DFT results

bare (110) face of molybdenum, full inhibitor layer of methanethiol (bound by MeSH → CH3S* + ½ H2), 1.54 nm² cell, 7.8 molecules per nm² by r²SCAN+rVV10 (remark: its electronic state is in doubt) → mean S-Mo bond length to the surface 2.46 angstrom, mean Bader (QTAIM) charge of a molecule's largest adsorbed fragment -0.59 e, change in the cell's dipole moment from the uninhibited surface (positive if its positive end points outward) 1.94 e Å